Calculated properties

At the DFT (r2SCAN) level, a defect pair of substitutional Ga on the Si site and substitutional Zr on the Si site in α-quartz SiO2 (space group P3_221) (total magnetic moment 2 μB for q = +1 and 1 μB for q = 0, metastable configuration at q = +1) (remark: the same atoms are lower as another defect; one charge would lose its carrier to a band; depends on the cell's size; such energies were too low in their lab check) shows a vertical emission energy if radiative (electron capture at charge +1) of 6.40 eV and a vertical photoionization energy (hole release from charge +1) of 0.21 eV. At the DD-r²SCAN level, Bi on Zr's site in monoclinic ZrO2 (space group P21/c) (net spin 0 μB at charge +1 and 1 μB at charge 0) (remark: one charge is never the lowest (negative U); such values missed their lab check) shows a vertical emission energy if radiative (electron capture at charge +1) of 2.34 eV and a vertical photoionization energy (electron release from charge 0) of 4.60 eV. According to DD-r²SCAN, substitutional Zn on the Al site in sapphire (Al2O3) (M_tot = 2 μ_B at q = +1, M_tot = 1 μ_B at q = 0) (remark: such values missed their lab check) has a vertical emission energy if radiative (electron capture at charge +1) of 7.04 eV, a vertical photoionization energy (electron release from charge 0) of 9.79 eV, a vertical emission energy if radiative (hole capture at charge 0) of 0.36 eV and a vertical photoionization energy (hole release from charge +1) of 3.11 eV. According to hybrid DFT (HSE06), interstitial O in HfZrO4 (space group Pc) (net spin 1 μB at charge -1 and 0 μB at charge -2) (remark: one charge is never the lowest (negative U); such energies were too low in their lab check) has a vertical emission energy if radiative (electron capture at charge -1) of 2.02 eV and a vertical photoionization energy (electron release from charge -2) of 5.33 eV. According to HISS, a defect pair of substitutional Be on the Si site and substitutional Ti on the Si site in 4H-SiC (hk configuration on Si sites, total magnetic moment 2 μ_B for q = 0 and 1 μ_B for q = -1) (remark: the spin is unsure; such values missed their lab check) has a vertical emission energy if radiative (electron capture at charge 0) of 2.36 eV, a vertical photoionization energy (electron release from charge -1) of 3.56 eV, a vertical emission energy if radiative (hole capture at charge -1) of 0.12 eV and a vertical photoionization energy (hole release from charge 0) of 1.32 eV. According to DD-r²SCAN, a defect pair of substitutional C on the Si site and substitutional Hf on the Si site in beta-Si3N4 (space group P6_3/m) (total magnetic moment 1 μB for q = +1 and 0 μB for q = 0, metastable configuration at q = 0) (remark: such values missed their lab check) has a vertical emission energy if radiative (electron capture at charge +1) of 4.22 eV, a vertical photoionization energy (electron release from charge 0) of 6.28 eV, a vertical emission energy if radiative (hole capture at charge 0) of 0.67 eV and a vertical photoionization energy (hole release from charge +1) of 2.73 eV. According to hybrid DFT (HSE06), substitutional N on the O site in anatase TiO2 (total magnetic moment 1 μB for q = +6 and 0 μB for q = +5, metastable configuration at q = +5) (remark: it has rearranged away from the named sites; one charge is never the lowest (negative U); an unsure charge correction; the host also self-traps holes; such energies were too low in their lab check) has a vertical emission energy if radiative (hole capture at charge +5) of 0.07 eV and a vertical photoionization energy (hole release from charge +6) of 3.58 eV. At the DFT (r2SCAN) level, substitutional Re on the Ga site in monoclinic Ga2O3 (Ga site with O coordination number 4 and average bond distance 1.84 Å, supercell moment 0 μB for charge +4, 1 μB for charge +3, metastable atomic arrangement for charge +3) (remark: such energies were too low in their lab check) shows a vertical emission energy if radiative (electron capture at charge +4) of 1.21 eV. According to DD-r²SCAN, a defect pair of substitutional N on the O site and substitutional Ta on the Hf site in monoclinic HfO2 (space group P2_1/c) (3-fold Hf-coordinated O site, mean distance 2.08 Å, total magnetic moment 0 μB for q = +2 and 1 μB for q = +1) (remark: one charge is never the lowest (negative U); a lower electronic state was found; such values missed their lab check) has a vertical emission energy if radiative (electron capture at charge +2) of 0.95 eV. According to DFT (r2SCAN), substitutional Pt on the In site in zinc-blende InP (space group F-43m) (M_tot = 2 μ_B at q = +1, M_tot = 3 μ_B at q = 0) (remark: the spin is unsure; such energies were too low in their lab check) has a vertical emission energy if radiative (electron capture at charge +1) of 0.71 eV, a vertical photoionization energy (electron release from charge 0) of 0.91 eV, a vertical emission energy if radiative (hole capture at charge 0) of 0.12 eV and a vertical photoionization energy (hole release from charge +1) of 0.32 eV. According to DD-r²SCAN, C on Al's site in wurtzite AlN (space group P63mc) (net spin 1 μB at charge +2 and 0 μB at charge +1) (remark: such values missed their lab check) has a vertical emission energy if radiative (electron capture at charge +2) of 4.28 eV and a vertical photoionization energy (hole release from charge +2) of 2.37 eV. At the DD-r²SCAN level, Mo at an interstitial site in zinc-blende GaAs (M_tot = 2 μ_B at q = +2, M_tot = 1 μ_B at q = +1) (remark: such values missed their lab check) shows a vertical emission energy if radiative (electron capture at charge +2) of 0.82 eV, a vertical photoionization energy (electron release from charge +1) of 1.13 eV, a vertical emission energy if radiative (hole capture at charge +1) of 0.22 eV and a vertical photoionization energy (hole release from charge +2) of 0.53 eV. According to hybrid DFT (HSE06), substitutional Li on the Ga site in zinc-blende GaP (space group F-43m) (M_tot = 1 μ_B at q = -1, M_tot = 0 μ_B at q = -2) (remark: such energies were too low in their lab check) has a vertical emission energy if radiative (electron capture at charge -1) of 1.60 eV and a vertical photoionization energy (hole release from charge -1) of 0.66 eV. At the DD-r²SCAN level, a Ge vacancy in alpha-quartz GeO2 (M_tot = 1 μ_B at q = -3, M_tot = 0 μ_B at q = -4) (remark: one charge is never the lowest (negative U); an unsure charge correction; such values missed their lab check) shows a vertical emission energy if radiative (electron capture at charge -3) of 0.58 eV, a vertical photoionization energy (electron release from charge -4) of 4.87 eV, a vertical emission energy if radiative (hole capture at charge -4) of 2.95 eV and a vertical photoionization energy (hole release from charge -3) of 7.25 eV.